We ran ωB97M-V/C-PCM//B3LYP-D4 on the aqueous cleavage of the Ti-N bond of Ti(OH)3-NHTi(OH)3 (a cluster model of the oxidised surface of a nitride of Ti) by water (helped by NH3) (hydrolysis in 1 M etchant with 3 extra explicit solvent waters) (remark: this method missed its lab check; includes the metal's uptake of water; the metal may hold too few waters; forms with a further bridge, which can be much lower, were left out) and found that its Gibbs free energy of activation for Ti–N bond cleavage at 25 °C relative to the separated reactants is -34.8 kJ mol⁻¹.

We ran PBE0-D3(BJ)/SMD//B3LYP-D4 on hydrolysis of Al(OH)2(H2O)–NHAl(OH)2(H2O) (a cluster mimicking AlN) at the Al–N bond promoted by NH3(aq) (hydrolysis in 1 M etchant with 3 extra explicit solvent waters) (remark: this method missed its lab check; includes the metal's uptake of water; the metal may hold too few waters; forms with a further bridge, which can be much lower, were left out) and found that its Gibbs free energy of activation for Al–N bond cleavage at 25 °C relative to the separated reactants is 19.8 kJ mol⁻¹.

When the Ge-Ge bond of the germanium cluster model GeH2(GeH3)-GeH3 undergoing oxidation by H2O2 plus F⁻ in aqueous solution (3 more explicit waters, c(etchant) = 1 mol/L, etchant preassembled, oxidation in one step) is calculated with r²SCAN-D4/SMD//B3LYP-D4 (remark: this method missed its lab check), the ΔG‡ relative to separated reactants for 2 Ge-O bonds forming, Ge-Ge bond breaking, O-O bond breaking and H transfer, 25 °C is 127.4 kJ mol⁻¹.